## CePt (Cmcm)
DFT (LDA) results
magnetic moment per atom: 0.18 μ_B/atom